Formula  Symmetry  Case  Method  Remark  Result
β-Si3N4  -  substitutional selenium impurity at the nitrogen site (Se_N), charge +2, spin 1/2, on the N site with 3 Si at a mean 1.73 Å, about C3h symmetry, nucleus: Si with 3 N at 1.68 to 1.69 Å and 1 Se at 2.25 Å, 2.25 Å from the atom with the most spin, mean of 3 alike  PBEsol on HSE06 geometries  -  net spin on the atom (in its Voronoi cell) 0.004 electrons
wurtzite GaN  P63mc  interstitial Ir, charge +3, atom: Ir with 6 N at 2.17 to 2.22 Å and 6 Ga at 2.33 to 2.78 Å, part of the defect  r²SCAN ΔSCF  such values missed their lab check, which had only other elements; the frozen core may make Ir's shifts too large  core-level Ir 4f binding-energy shift (relative to interstitial Ir at charge +1) 2.23 eV; initial-state part of the Ir 4f shift (relative to interstitial Ir at charge +1) 2.25 eV; final-state (screening) part of the Ir 4f shift (relative to interstitial Ir at charge +1) -0.02 eV
(101) face of α-cristobalite (SiO2) bearing 4.9 single silanols (≡Si–OH) per square nanometre  -  reaction O-GaMe2* + MeNH2 → O-GaMe(NHMe)* + CH4 (co-reactant's ligand exchange; following O-H* + GaMe3 → O-GaMe2* + CH4; the grafted Ga is bonded to one O and one OH of the surface), 1.63 nm² cell  r²SCAN+rVV10  not checked against measurements; includes a rearrangement of the surface  adsorption energy before reaction (negative if bound) -1.20 eV
m-HfO2(-111) bearing 2.3 nm⁻² terminal and 2.3 nm⁻² bridging OH, then with Cl substituted for OH at 3.1 nm⁻²  -  recoil ejection of HfCl from the surface, kick along the outward normal to the group HfCl as a whole with ligands that it shared with its neighbours, which has 6 Hf-O, 1 Hf-Cl and 1 Cl-Hf bonds to the surface and whose Hf lies 2.51 Å below the highest atom, 1.31 nm² cell at 0 K, one trajectory after a recoil of 24.47 eV, the departing fragment being the kicked atoms with any ligands that hung on them, less any that have broken away  r²SCAN molecular dynamics  -  kinetic energy of the departing fragment along the normal (at 95.8 fs) 8.21 eV; kinetic energy of the departing fragment along the normal (at 115.3 fs) 5.91 eV; kinetic energy of the departing fragment along the normal (at 137.8 fs) 5.28 eV; kinetic energy of the departing fragment along the normal (at 161.8 fs) 4.49 eV; kinetic energy of the departing fragment along the normal (at 187.3 fs) 3.74 eV; kinetic energy of the departing fragment along the normal (at 214.3 fs) 3.80 eV
amorphous oxide of In and Zn in the atomic ratio 1:1  -  O atom (bonded to 2 In and 2 Zn; 3.53 Å from the defect) at an O vacancy (charge +2; the missing O was bonded to 3 In and 1 Zn; nearest metals Zn at 1.8 Å, In at 2.5 Å, In at 2.7 Å, In at 2.7 Å and Zn at 3.0 Å)  HSE06 on r²SCAN geometries  such values missed their lab check; a learned potential made the glass; includes a lasting rearrangement of the glass  quadrupole coupling C_Q of ¹⁷O 3.29 MHz
reaction Ir(CH2CHCHCH2)(Cp)* → Ir(CH2CHCHCH2)* + (Cp)* on Ir(211) precovered with 7.7 CO per nm²  -  1.82 nm² cell  harmonic transition-state theory on r²SCAN+rVV10//rev-vdW-DF2  the same calculation in rev-vdW-DF2 missed its lab check on clean surfaces' barriers; the barrier may be too high, as the path starts above the reactants' lowest state; DFT didn't follow the whole path; may be too fast, as any rise to the separated fragments isn't counted  log10 of the forward rate constant in s⁻¹ (200 °C) -8.2; log10 of the forward rate constant in s⁻¹ (300 °C) -4.6; log10 of the forward rate constant in s⁻¹ (400 °C) -2.1; log10 of the reaction probability per collision from the gas (300 °C, if the layer doesn't block it) 0.0
monoclinic ZrO2  P21/c, No. 14  substitutional platinum impurity at the zirconium site (Pt_Zr), charge -3, spin 1/2, about C1 symmetry, nucleus: Pt with 4 O at 2.02 to 2.33 Å and 1 Zr at 2.79 Å, part of the defect and with the most spin  DD-PBE0 on HSE06 geometries  transition-metal guests' couplings missed their lab check; this charge is never the stable one; much of the isotropic part may be the PAW potential's error; the orbital term is left out, and may be large  isotropic ¹⁹⁵Pt hyperfine coupling a 1117 MHz
SiO2/Si0.75Ge0.25(001) strained to Si  -  O atom (bonded to 2 Si at 1.62 to 1.71 Å with an angle of 167°; 3.8 Å from the defect's centre; 0.1 Å into the amorphous SiO2 from the interface) at a Si vacancy (charge -1; spin moment 1 μB; 3.4 Å into the Si0.75Ge0.25 from the interface) in a stack  PBEsol ΔSCF on HSE06 geometries  atoms' shifts narrowly missed their lab check; one small model of the interface; the alloy is an ordered stand-in; the mean of any spin-split line; atoms move off their sites; a bond of the stack has broken; the defect has rebonded away from its first site  core-level O 1s binding-energy shift (relative to the same atom without the defect) -0.70 eV
bixbyite In2O3  -  substitutional rhenium impurity at the indium site (Re_In), on the In site with 6 O neighbours at a mean 2.19 Å, net spin 1 μB at charge +3 and 2 μB at charge +2  DD-r²SCAN  -  mass-weighted displacement ΔQ between the charge states (+3/+2) 2.20 amu^½ Å; largest displacement of an atom between the charge states (+3/+2) 0.18 Å
amorphous phase of In-Ga-Zn-O with 2:1:1 cation stoichiometry  -  In atom (bonded to 6 O; 3.95 Å from the defect) at an O vacancy holding two H (charge 0; as two H on metals; the missing O was bonded to 1 In, 2 Ga and 1 Zn; nearest metals Ga at 1.7 Å, Zn at 1.8 Å, In at 2.2 Å, Ga at 3.1 Å and In at 3.7 Å)  LAK on r²SCAN geometries  such values missed their lab check, which had only other elements; a learned potential made the glass  quadrupole coupling C_Q of ¹¹⁵In 127 MHz
reaction Ru(acac)2(CO)* → Ru(acac)2* + CO* on Al/Ru-terminated RuAl(110)  -  acac: acetylacetonate  RPBE//rev-vdW-DF2  the barrier may be too low, as DFT didn't follow the whole path  activation barrier from the adsorbed reactant 0.63 eV
otherwise clean InAs(110) surface  -  reaction AsH3(g) + CH3* → AsH2* + CH4(g) (exchange with a surface group; the molecule's H atom bonds to the surface group's C atom, and the rest of the molecule stays on the surface) at a surface In atom, a neighbouring As bears H, 1.57 nm² cell  rev-vdW-DF2//r²SCAN+rVV10  not checked against measurements  activation barrier (from the adsorbed state) 0.89 eV; transition-state energy (relative to the separated reactants) 0.40 eV; reverse barrier (from the adsorbed products) 1.69 eV
vacuum-separated ZrO2 (101) slab containing 6 cation planes and constructed from the tetragonal structure (space group P42/nmc)  -  indexed on a 3.6 × 3.6 × 5.2 Å cell, bare, doped with 1 Ce for Zr per 45 Å² cell, dopants in the second cation layer  r²SCAN on r²SCAN+rVV10 geometries  not checked against measurements  solution energy (taking up fluorite CeO2 and giving off monoclinic ZrO2) 0.316 eV per Ce; change on doping in the vacuum-level step (face near the dopants minus far face) 0.01 eV
polar orthorhombic (Pca21) Hf0.5Zr0.5O2 with Sr on 3.12% of the cation sites and compensating vacancies on 1.56% of the O sites  -  (111) film at 0% biaxial strain, one quasi-random Zr16Hf15SrO63 cell, lowest unconstrained path found for polarization reversal in 32 formula units  HSE06 on r²SCAN+rVV10 geometries  -  calculated band gap (at the transition state) 5.7 eV
low-density a-InGaZnO4 (ρ = 5.24 g/cm³)  -  In atom (neighbours O at 2.09, 2.10, 2.11, 2.24 and 2.42 Å; nearest metal Ga at 3.05 Å; 3.4 Å from the defect) at interstitial H (charge +1; as a hydroxyl; nearest metals Zn at 2.4 Å, Zn at 2.4 Å, Zn at 2.7 Å, In at 2.8 Å and Ga at 2.9 Å)  r²SCAN  not checked against measurements; a learned potential made the glass; includes a lasting rearrangement of the glass; without the cell's charged background, about 0.2 eV higher per unit of positive charge; with the core hole its sign may differ  initial-state In 1s binding-energy shift (relative to its element's mean in the defect-free film) 0.39 eV; initial-state In 1s binding-energy shift (relative to the same atom without the defect) 0.53 eV
NH2O⁻-induced Si–H bond rupture in SiH2(SiH3)-H (a molecular model of silicon) in aqueous media  -  3 further explicit waters, etchant at 1 mol/L, associative path  LC-ωPBE-D3(BJ)/SMD//B3LYP-D4  this method missed its lab check  Gibbs energy of the reactant complex relative to the separated reactants (25 °C) 24.6 kJ/mol; Gibbs energy of the first transition state relative to the separated reactants (Si-O forms, 25 °C) 33.2 kJ/mol; Gibbs energy of the intermediate relative to the separated reactants (adduct, 25 °C) 12.6 kJ/mol; Gibbs energy of the second transition state relative to the separated reactants (Si-H breaks and H transfer, 25 °C) 70.9 kJ/mol; Gibbs energy of the product complex relative to the separated reactants (25 °C) -48.1 kJ/mol